1. NbMoSe4 [P-6m2], +1.5% biaxial strain in the (0001) plane, other dimensions held: rev-vdW-DF2 mean nearest-neighbour distance 2.584 Å, shortest bond length from Nb to its first coordination sphere 2.603 Å, maximum distance from Nb to its first-shell neighbors 2.603 Å
2. Cs6OBr4 [R-3c], -2.25% biaxial strain in the (10-10) plane: SCAN mean atomic volume 41.9 Å³/atom
3. TiGeC2 [No. 156]: SevenNet-l3i5 (machine-learned potential) G_VRH 58.37 GPa, VRH-averaged elastic modulus E 157.5 GPa, elastic stiffness coefficient c11 285.4 GPa, elastic stiffness coefficient c12 121.7 GPa, elastic stiffness coefficient c13 130.2 GPa, elastic stiffness coefficient c33 237.6 GPa
4. YSc2GaN4 [No. 123], fixed YSc2InN4 cell: MACE-MPA-0 (machine-learned potential) elastic stiffness coefficient c44 97.64 GPa, Voigt-Reuss-Hill Poisson ratio ν_VRH 0.228, longitudinal sound speed in the polycrystalline material 7.344 km/s, transverse wave speed cT in a polycrystalline solid 4.359 km/s, Debye temperature derived from elastic moduli 614.3 K